Simulation summary

## a-InGaZnO4 model prepared by cooling at 270 K/ps, Ga atom (bonded to 4 O at 1.82 to 1.94 Å), pristine, quenched model 2
HSE06 on r2SCAN geometries results
remark: such values missed their lab check; a learned potential made the glass
NQCC C_Q for Ga-71: 21.4 MHz

## amorphous Ga2O3, Ga atom (bonded to 4 O at 1.81 to 1.88 Å), defect-free, quenched sample 4
r2SCAN results
remark: such values missed their lab check; a learned potential made the glass
NQCC C_Q for Ga-71: -20.0 MHz
quadrupolar asymmetry parameter η_Q: 0.39